* Ba2CdH6 [I4/mmm], V_{Ba}^{×} center, 45-atom host supercell: HLE17 calculated widest gap in the density of states around EF 2.934 eV, calculated electronic gap between occupied and empty levels 0.000 eV
* ScIn2GaN4 [Cm], Zr substituting for Sc, 1 in 4: hybrid DFT (HSE06) calculated widest gap in the density of states around EF 1.926 eV, calculated electronic gap between occupied and empty levels 0.000 eV
* Pd2Te3 [P-3m1], V_{Pd}^{×} center (7-fold site), 30-atom host supercell: DFT-PBEsol density of electronic states g(E) within roughly 0.4 eV on either side of the Fermi level 0.512 states/eV per atom
* gadolinium sesquisulfide (Gd2S3) [Pnma], (001) facet, 7.5 Å slab: hybrid DFT (HSE06) (remark: doubtful: it includes the strain energy of another functional's geometry) surface energy σ 0.73 J/m²
* Ti3Co2Ga3 [P-62m], (10-10) facet, 11.4 Å slab: PET-OMat-S (machine-learned potential) surface energy σ 2.05 J/m²
* CaMg6In4 [P-6m2], Cd_{In} center (6-fold site), 1 of 12 replaced: DFT-PBEsol density of electronic states g(E) within roughly 0.4 eV on either side of the Fermi level 0.365 states/eV per atom
* Mg4Pt2InAl [P-6m2], Zn_{In} center, 1 of 4 replaced: r2SCAN+SOC (remark: doubtful) density of electronic states g(E) within roughly 0.4 eV on either side of the Fermi level 0.320 states/eV per atom
* Ge2Sb4Se3Te5 [Cm], As_{Se} center (next to 3 Sb), 1 of 9 replaced: hybrid DFT (HSE06) (remark: doubtful: it includes the strain energy of another functional's geometry) substitutional energy 0.62 eV
* La2FeIn8 [P4/mmm], K_{La} center, 1 of 8 replaced: DFT-PBEsol (remark: not the ground state; doubtful) M_tot per cell 6.423 μB
* PdNiF6 [R-3], (10-10) surface, 7.1 Å film: BEEF-vdW WF 7.94 eV
* dititanium carbide (Ti2C) [Pnma], (100) facet, 19.8 Å slab: r2SCAN+D3(BJ)-ATM density of electronic states g(E) within roughly 0.2 eV on either side of the Fermi level 0.713 states/eV per atom
* Sc4CSeS [Imma]: MACE-MPA-0 (machine-learned potential) E_form -1.20 eV per atom
* PdCu5 [Cmmm], Zn_{Pd} center, Zn doping level: 25%: DFT-PBEsol density of electronic states g(E) within roughly 0.4 eV on either side of the Fermi level 0.301 states/eV per atom
* RhTeBr [P2_1/m]: rVV10 calculated VBM–CBM gap 0.20 eV
* HfGaAl2 [I4/mmm], Zn substituting for Al, 1 in 18: optPBE-vdW (remark: doubtful: it includes the strain energy of another functional's geometry) substitutional energy 0.52 eV
* AgTlO2 [R-3m], Au_{Ag} center, Au doping level: 11.1%: DFT (r2SCAN) unit cell dimension a 3.430 Å, lattice parameter c 19.17 Å, average of the 2 shortest interatomic distances from the doping site 2.009 Å, volume change per atom 0.015 %
* Sr9In3O2 [P-3m1], In_{Sr}^{×} center (12-fold site), 28-atom host supercell: DFT-PBEsol density of electronic states g(E) within roughly 0.4 eV on either side of the Fermi level 0.758 states/eV per atom
* MnNiN2 [I-42d]: DFT (LDA) density of electronic states g(E) within roughly 0.4 eV on either side of the Fermi level 0.707 states/eV per atom
* GaAl3N2As2 [P3m1], V_{N}^{×} center (next to 4 Al), 32-atom host supercell: DFT (r2SCAN) mean outward displacement of first-shell atoms from the defect site -0.023 Å, maximum displacement of a host atom from its unrelaxed position 0.569 Å
* ilmenite-type CuVO3 [R-3], Cd_{V} center, 1 of 8 replaced: hybrid DFT (HSE06) (remark: doubtful) calculated widest gap in the density of states around EF 0.839 eV
* MoGaO3 [C2/c], (110) surface, 13.4 Å film: DFT (r2SCAN) (remark: not the ground state) surface energy σ 1.03 J/m²
* Heusler MnRh2Al, (110) facet, 8.4 Å slab: optB86b-vdW WF 4.87 eV
* MgYAl4 [Immm], (100) facet, 4.5 Å slab: PET-OMAD-S (machine-learned potential) surface energy σ 1.09 J/m²
* SrScPt2Zn [I-4m2], Pt_{i}^{×} center, 25-atom host supercell: optB88-vdW density of electronic states g(E) within roughly 0.4 eV on either side of the Fermi level 0.515 states/eV per atom
* TiWNiCu [P4mm], Zr_{Ti} center, Zr doping level: 25%: SOGGA (remark: doubtful) M_tot per cell 0.681 μB, maximum spin magnetic moment on a single atom 0.227 μB
* ScZrBi [I4/mmm], V_{Sc}^{×} center, vs. pure elements, 30 atoms/cell: DFT-PBEsol formation enthalpy 1.75 eV
* BaCo2Ga5 [Immm], (010) surface, 13.7 Å film: DFT-PBEsol density of electronic states g(E) within roughly 0.2 eV on either side of the Fermi level 0.605 states/eV per atom
* Y3Sc2InN6 [C2/m], (100) facet, 15.0 Å slab: r2SCAN+D3(BJ) electron affinity χ 2.62 eV
* BaNi3 [R-3m]: DFT-PBEsol E_form 0.00 eV per atom
* Sr2RuH6 [Fm-3m], (110) facet, 10.6 Å slab: DFT-PBEsol calculated VBM–CBM gap 1.89 eV
* SrMg2As2 [P-3m1], (10-11) surface, 16.9 Å film: hybrid DFT (HSE06) ionization potential 4.14 eV
* Au3In3S3TeSe2 [Cm]: DFT-PBEsol calculated VBM–CBM gap 0.00 eV